When zinc-blende GaN in F-43m (+1% uniaxial strain along [111]) is calculated with GFN1-xTB (tight binding), the energy relative to the unstrained cell is 0.675 meV/atom and the uniaxial stress, positive in tension is 1.690 GPa. When CuPt-type In$_{0.5}$Ga$_{0.5}$As (-2% (0001) biaxial strain) is calculated with DFT (PBE), the energy relative to the unstrained cell is 8.003 meV/atom and the mean in-plane stress, positive in tension is -2.475 GPa. When monoclinic Cd1 O8 W2 Zn1 in P2 ([010] axis strained uniaxially by +2%) is calculated with CHGNet 0.3.0 (machine-learned potential), the energy relative to the unstrained cell is 1.099 meV/atom and the uniaxial stress, positive in tension is 1.345 GPa. When orthorhombic Co2 Fe3 Ni1 in Cmmm (-2% (001) biaxial strain) is calculated with EAM (force field) (remark: doubtful: it relaxed to a cell whose proportions differ from the given one's by over 8%), the energy relative to the unstrained cell is 2.695 meV/atom and the mean in-plane stress, positive in tension is -1.818 GPa. We ran PET-OMat-S (machine-learned potential) on monoclinic Al1 Li2 Ni1 O4 in C2/m (+3% (001) biaxial strain) and found that its energy relative to the unstrained cell is 10.98 meV/atom and its mean in-plane stress, positive in tension is 6.450 GPa. When rhombohedral ordered CdS$_{0.8}$Te$_{0.2}$ in R3m ([0001] axis strained uniaxially by -1.5%) is calculated with SevenNet-0 (machine-learned potential), the energy relative to the unstrained cell is 1.072 meV/atom and the uniaxial stress, positive in tension is -0.812 GPa. We ran SevenNet-l3i5 (machine-learned potential) on BaCaMn2Bi4 in P4mm (+2% biaxial strain in the (100) plane) (remark: not the ground state) and found that its energy relative to the unstrained cell is 3.459 meV/atom and its mean in-plane stress, positive in tension is 0.873 GPa. When a sheet of Pt1 S4 Sn1 (biaxial in-plane strain ε = -1%) is calculated with DFT (PBEsol), the energy relative to the unstrained cell is 2.446 meV/atom and the mean in-plane stress, positive in tension is -1.058 N/m. When CrVO4 in I41md (+2.25% shear strain between [100] and [001]) is calculated with SevenNet-0 (machine-learned potential), the energy relative to the unstrained cell is -0.504 meV/atom and the shear stress is 0.869 GPa. When orthorhombic cadmium selenite in Pnma (shear strain of +2.25% between the [010] and [100] directions) is calculated with MACE-MPA-0 (machine-learned potential), the energy relative to the unstrained cell is 0.336 meV/atom and the shear stress is 0.337 GPa. When monoclinic Ga3 In5 P3 Sb5 in Pm (+2.4% (100) biaxial strain) is calculated with PET-OMAD-S (machine-learned potential), the energy relative to the unstrained cell is 7.940 meV/atom and the mean in-plane stress, positive in tension is 1.816 GPa. When a sheet of arsenic telluride (uniaxial Δa/a$_{0}$ = -0.75%, with a the shortest lattice vector) is calculated with PET-MAD-S 1.6+D3(BJ) (machine-learned potential), the energy relative to the unstrained cell is 0.237 meV/atom and the uniaxial stress, positive in tension is -0.254 N/m. When hexagonal Al2 As1 B2 N2 P1 in P-6m2 (shear strain of +2.4% between the [11-20] and [0001] directions) is calculated with PBE+D3(BJ), the energy relative to the unstrained cell is 0.240 meV/atom and the shear stress is 0.222 GPa. We ran PET-MAD-S 1.6 (machine-learned potential) on rhombohedral Hg1 Se1 Te1 Zn1 in R3m (-3% (10-10) biaxial strain) and found that its energy relative to the unstrained cell is 12.97 meV/atom and its mean in-plane stress, positive in tension is -2.462 GPa. When monoclinic Ag1 Au1 Pt2 in C2/m (shear strain of +1.12% between the [100] and [010] directions) is calculated with EAM (force field), the energy relative to the unstrained cell is 0.215 meV/atom and the shear stress is 0.396 GPa. When trigonal Ca1 Cd1 S3 Zn1 in P3m1 ((0001) in-plane biaxial strain of +2%, no out-of-plane cell relaxation) is calculated with DFT (PBE), the energy relative to the unstrained cell is 5.948 meV/atom and the mean in-plane stress, positive in tension is 1.977 GPa. When orthorhombic ordered Mg$_{0.5}$Zn$_{0.5}$O in Pmc2$_{1}$ ([100] axis strained uniaxially by -1%) is calculated with rigid-ion Morse (force field), the energy relative to the unstrained cell is 0.352 meV/atom and the uniaxial stress, positive in tension is -0.949 GPa. When rhombohedral Co3 Ru1 Si4 in R3 ((10-10) in-plane biaxial strain of +4.5%, no out-of-plane cell relaxation) is calculated with MACE-MPA-0 (machine-learned potential), the energy relative to the unstrained cell is 64.33 meV/atom and the mean in-plane stress, positive in tension is 17.15 GPa. When fcc calcium in Fm-3m (-3% [001] uniaxial strain, lateral dimensions fixed) is calculated with SevenNet-0 (machine-learned potential), the energy relative to the unstrained cell is 2.674 meV/atom and the uniaxial stress, positive in tension is -0.689 GPa. When 4H-Ag in P63/mmc (+1.5% uniaxial strain along [1-100], other dimensions held) is calculated with MACE-MPA-0 (machine-learned potential), the energy relative to the unstrained cell is 1.430 meV/atom and the uniaxial stress, positive in tension is 1.645 GPa. We ran DFT (PBE) on zinc-blende CdS in F-43m (+3% biaxial strain in the (001) plane) and found that its energy relative to the unstrained cell is 6.528 meV/atom and its mean in-plane stress, positive in tension is 1.321 GPa. We ran MACE-MPA-0 (machine-learned potential) on orthorhombic N3 Ta1 W2 in Amm2 (-1.5% (100) biaxial strain) and found that its energy relative to the unstrained cell is 13.32 meV/atom and its mean in-plane stress, positive in tension is -14.72 GPa. When orthorhombic C5 Mo2 Ta3 in Immm (-1% (100) biaxial strain) is calculated with MACE-MPA-0 (machine-learned potential), the energy relative to the unstrained cell is 4.647 meV/atom and the mean in-plane stress, positive in tension is -6.875 GPa. When a sheet of ordered W$_{0.5}$Mo$_{0.5}$S$_{2}$ (uniaxially strained in-plane by +0.75%, normal to a shortest lattice vector) is calculated with DFT (PBE), the energy relative to the unstrained cell is 0.687 meV/atom and the uniaxial stress, positive in tension is 0.963 N/m. We ran PET-MAD-S 1.6+D3(BJ) (machine-learned potential) on cubic F1 Hf1 N1 in F-43m (-3.6% [111] uniaxial strain, lateral dimensions fixed) and found that its energy relative to the unstrained cell is 15.10 meV/atom and its uniaxial stress, positive in tension is -12.76 GPa. We ran MACE-MPA-0+D3(BJ) (machine-learned potential) on anatase HfO2 in I41/amd (+0.5% biaxial strain in the (001) plane) and found that its energy relative to the unstrained cell is 0.567 meV/atom and its mean in-plane stress, positive in tension is 1.298 GPa. We ran PET-MAD-S 1.6+D3(BJ) (machine-learned potential) on I-gold(I) bromide (shear strain of +3.6% between the [001] and [100] directions) and found that its energy relative to the unstrained cell is 0.144 meV/atom and its shear stress is 0.039 GPa. When orthorhombic Hf1 O8 Ta3 in Pmmm ([010] axis strained uniaxially by -3%) is calculated with PET-MAD-S 1.6 (machine-learned potential), the energy relative to the unstrained cell is 13.21 meV/atom and the uniaxial stress, positive in tension is -12.35 GPa. We ran PET-MAD-S 1.6 (machine-learned potential) on K2NiF4-type Sr$_{2}$ZrO$_{4}$ ((001) in-plane biaxial strain of +2.4%, no out-of-plane cell relaxation) and found that its energy relative to the unstrained cell is 15.28 meV/atom and its mean in-plane stress, positive in tension is 6.174 GPa. We ran PET-OMat-S (machine-learned potential) on cubic Cl6 Cs4 Zn1 in Im-3m ([001] axis strained uniaxially by -1.5%) and found that its energy relative to the unstrained cell is 0.365 meV/atom and its uniaxial stress, positive in tension is -0.178 GPa. We ran DFT (LDA) on MoGeSi in I4mm (+1.6% biaxial strain in the (001) plane) and found that its energy relative to the unstrained cell is 9.619 meV/atom and its mean in-plane stress, positive in tension is 6.990 GPa. We ran TPSS on trigonal lanthanum lutetium oxide in P3m1 (+1.2% (0001) biaxial strain) and found that its energy relative to the unstrained cell is 3.200 meV/atom and its mean in-plane stress, positive in tension is 3.032 GPa.